We ran PBEsol ΔSCF on r2SCAN+rVV10 geometries on an O atom (bonded to O and 2 Zn of the surface) of adsorbed atomic O on hydroxylated wurtzite ZnO(0001) surface with 5.6 OH per nm² in bridge sites (coverage 0.92 per nm²) (remark: the slab has an unscreened polarization field; the slab's own field lowers the top's lines by roughly 0.2 eV against the substrate's; a bond of the surface opens; less sure, as electrons probably drifted into a level that the hole pulls down) and found that its O 1s binding energy (referenced to the vacuum level of the adsorbate-free surface, calibrated to one measured line) is 534.87 eV and its binding energy offset of the oxygen 1s photoemission peak from the substrate's own peak is 1.34 eV.

When the etch step Br2(g) → Br (held as an anion, near the surface but with no covalent bond to it) + Br (on the site's own Si and its neighbour Si), with the surface's Si-Si (the named bond) parted (the first reaction of Br2 near the Si-Si chain bond of (*Si)(*SiH)SiBr2; once the site has reacted with 1 HBr) on H/Si(110) at a coverage of one H on every top-layer Si atom (1.25 nm² cell) is calculated with RPBE//r2SCAN+rVV10 (remark: r2SCAN+rVV10 missed its lab check on barriers; another bond may react more easily), the barrier height ΔE‡ above the adsorbed pre-reaction complex is 0.72 eV, the transition-state energy relative to the separated reactants is 0.78 eV, the reverse barrier is -0.02 eV and the effective barrier (largest energy rise from an earlier to a later state along the pathway) is 0.80 eV.

When the reaction HCl* → Cl* + H* on Al-terminated γ-TiAl(110) precovered with 11.0 Cl per nm² (1.37 nm² cell) is calculated with harmonic transition-state theory on rev-vdW-DF2 (remark: this method missed its lab check on clean surfaces' barriers; the surface itself rearranges; the layer rearranges into a lower form than its reference; the layer has a lower arrangement that the search missed; counts from the reactant's rearranged layer; the top may be too high, as its layer is in a higher form than the reactant's; may include a further rebuilding of the surface; the layer is metastable), the log10 of the forward rate constant in s⁻¹ at 200 °C is -10.4, the log10 of the forward rate constant in s⁻¹ at 300 °C is -6.7 and the log10 of the forward rate constant in s⁻¹ at 400 °C is -4.0.

We ran CCSD(T)//ωB97X-D3(BJ) on the gas-phase dissociative ionization of BBr3(thf) forming atomic Br⁺ and the neutral THF adduct BBr2(thf) plus 2 e⁻ (thf: tetrahydrofuran) (remark: not checked against measurements) and found that its 0 K thermochemical threshold energy is 15.80 eV.

We ran RPBE//r2SCAN+rVV10 on the reaction Al* + 3 F* + 3 HI(g) → Al vacancy + AlI3(g) + 3 HF(g) at a top Al atom (originally bonded to 5 F) on alpha-AlF3(11-20) (1.39 nm² cell) (remark: r2SCAN+rVV10 missed its lab check on which materials etch) and found that its overall reaction energy per atom removed is 3.06 eV.

We ran ωB97M-V//ωB97X-D3(BJ) on gaseous La(OiPr)2 (name: diisopropoxolanthanum) (remark: not checked against measurements) and found that its adiabatic ionization potential is 4.64 eV.

We ran r2SCAN+rVV10//rev-vdW-DF2 on the rearrangement of adsorbed Ta(CH3O)2(NH2) to adsorbed Ta(CH3OH)(CH3O)(NH) on the N-terminated (10-11) surface of ε-TaN (remark: the same calculation in rev-vdW-DF2 missed its lab check) and found that its reaction barrier measured from the adsorbed reactant is 1.50 eV.

We ran PBE0-D3(BJ)//ωB97X-D3(BJ) on the pre-abstraction complex for RuF5 + CH3 → RuF4 + CH3F (gas phase) (quintet) (remark: not checked against measurements) and found that its enthalpy at 298 K with respect to the infinitely separated reactants is -92.1 kJ/mol.

We ran r2SCAN-D4/SMD//B3LYP-D4 on the wet-etch step in which H3PO4(aq) and H3O⁺(aq) together cleave the B-O bond of B(OH)2-OSi(OH)3 (model cluster for borosilicate glass) (3 further explicit waters, etchant at 1 mol/L, its parts already together, associative path) (remark: this method missed its lab check; in ωB97M-V/SMD it lies below a neighboring minimum, so is no barrier from that side) and found that its Gibbs free energy of the second transition state (H transfer) relative to the separated reactants at 25 °C is 49.8 kJ/mol and its Gibbs free energy change from the isolated reactants to transition state 3 (boron–oxygen bond scission) at 25 °C is 56.5 kJ/mol.

When Pd on Al's site in wurtzite AlN (space group P63mc) (charge +1, spin 1, about C3v symmetry, nucleus: Al with 4 N at 1.88 to 1.98 Å, 4.82 Å from the atom with the most spin) is calculated with DD-PBE0 on HSE06 geometries, the e²qQ/h of ²⁷Al is 7.24 MHz and the site spin magnetisation (Voronoi-cell integration) is 0.001 electrons.

We ran PBEsol ΔSCF on r2SCAN+rVV10 geometries on an O atom (bonded to 2 H, and to Si of the surface) of intact adsorbed H2O on clean Si0.5Ge0.5(100)-p(2×2) with buckled dimers (coverage 0.82 per nm²) (remark: not checked against measurements; one random arrangement of the alloy) and found that its O 1s CLS relative to O coordinated to 2 H in an isolated H2O molecule is -0.24 eV.

We ran HSE06-D3(BJ)//r2SCAN+rVV10 on the reaction O-H* + As(NMe2)3 → O-As(NMe2)2* + HNMe2 (first ligand exchange) on hydroxylated α-Al2O3(0001), with 15.3 bridging OH per nm² (1.37 nm² cell) (remark: r2SCAN+rVV10 missed its lab check on barriers) and found that its intrinsic activation energy (adsorbed state to transition state) is 1.21 eV, its transition-state energy relative to the separated reactants is 0.40 eV and its reverse barrier from the adsorbed products is 0.01 eV.

We ran PBEsol ΔSCF on r2SCAN+rVV10 geometries on a surface O atom (bonded to 2 H and 2 La; donating an H bond to F, donating an H bond to O; 0.2 Å above the adsorbate-free surface's top heavy atom) beside intact adsorbed MoF6 on hydroxylated hexagonal La2O3(0001), with 10.0 OH per nm² (coverage 0.83 per nm²) (remark: its lab check passed, but had no case like this; one of several forms of this termination; the surface is metastable, as it has a lower form; the substrate's O line converged slowly; a bond of the surface opens; a little less sure, as it converged slowly) and found that its binding energy offset of the oxygen 1s photoemission peak from the substrate's own peak is 3.98 eV.

We ran HSE on substitutional N on the Si site with added H near the Si4O5N2/Si(001) interface (2.1 Å into the Si from interface 1) (remark: one site in one model; one charge is only metastable; the passivant doesn't stay bonded at the defect; includes a wider rearrangement of the stack; its depth differs with its charge; this method missed its lab check) and found that its Fermi energy relative to the Si VBM at which charge states +2 and 0 are equally stable is -0.22 eV and its Fermi energy relative to the Si VBM at which charge states 0 and -2 are equally stable is 2.01 eV.

We ran CCSD(T)//ωB97X-D3(BJ) on the gas-phase dissociative ionization e⁻ + GeCl2(OMe2) → GeCl2⁺ + Me2O + 2 e⁻ (remark: not checked against measurements) and found that its 0 K thermochemical threshold energy is 10.86 eV.

We ran LAK on r2SCAN geometries on an O atom (bonded to 4 In; 2.75 Å from the defect) at interstitial H (charge +1; as a hydroxyl; nearest metals In at 2.5 Å, In at 2.6 Å, In at 2.7 Å, In at 2.8 Å and Zn at 2.9 Å) in amorphous InZnO_x (In/Zn = 5/1) (remark: such values missed their lab check; a learned potential made the glass) and found that its ¹⁷O NMR quadrupolar coupling parameter C_Q is 2.52 MHz.